Computed values

The (0001) surface of InCrO3 in R-3 (9.4 Å film) was studied in DFT-HSE06, where its calculated band gap equals 2.93 eV.
Within N12, Co3PdNi6 in #11 (remark: doubtful: it includes the strain energy of another functional's geometry) is found to have a formation energy of 0.02 eV/atom.